TiGeO4 [I-4m2, no. 119] by r²SCAN (remark: without LO-TO splitting) => highest zone-center phonon frequency 765 cm-1
Nb2CrFe [Fm-3m, no. 225] by PBEsol (remark: without LO-TO splitting) => highest zone-center phonon frequency 263 cm-1
LiK2BiBr6 [R3, no. 146] by PET-MAD-S 1.6 (machine-learned potential) (remark: without LO-TO splitting) => highest zone-center phonon frequency 209 cm-1
RhCu4 [I4/mmm, no. 139] by PBEsol (remark: without LO-TO splitting) => highest zone-center phonon frequency 253 cm-1